First-principles data

Formula & Case & Method & Remark & Defect-induced initial-state C 1s CLS of a single atom at 3.1 Å from the centre of the defect [eV] & Defect-induced initial-state Al 2p CLS of a single atom at 3.2 Å from the centre of the defect [eV] & Defect-induced initial-state O 1s CLS of a single atom at 3.3 Å from the centre of the defect [eV] & Defect-induced O 1s BE shift without final-state effects (one atom 3.5 Å from the defect center, lower signed value of the 2 site types there) [eV] & Defect-induced ΔE$_{B}$(O 1s) (initial state, one atom 3.5 Å from the defect center, higher of 2 distinct values there) [eV] \\
\hline
Al$_{2}$O$_{3}$/4H-SiC(0001) interface & O vacancy (charge 0; 2.1 Å into the amorphous Al2O3 from the interface at the C face (000-1) of 4H-SiC; nearest its centre are Al at 1.5 Å, Al at 1.7 Å and O at 2.0 Å) in a stack & PBEsol on HSE06 geometries & atoms' shifts narrowly missed their lab check; one small model of the interface & 0.06 & 0.09 & -0.02 & -0.05 & 0.01 \\